{"compound": "CoSi", "space_group": "Pnma, no. 62", "method": "r²SCAN", "DOS within ~0.2 eV of EF [states/eV per atom]": 0.485}
{"compound": "Ir₂PtNiAl₂", "space_group": "P4mm, no. 99", "method": "AM05", "DOS within ~0.2 eV of EF [states/eV per atom]": 0.758}
{"compound": "KHSe", "space_group": "Ama2", "method": "PET-MAD-S 1.6 (machine-learned potential)", "remark": "doubtful: it relaxed to a cell whose proportions differ from the given one's by over 8%", "ΔEf [eV atom⁻¹]": -0.7, "observed": "KHSe (R-3m): formation enthalpy = -35.9 kcal/mol, or -0.519 eV/atom (298 K)"}
{"compound": "MgPbCdSnTe₄", "space_group": "P2/m, no. 10", "method": "r²SCAN", "remark": "without LO-TO splitting", "highest phonon wavenumber at q = 0 (without LO–TO splitting) [cm⁻¹]": 172}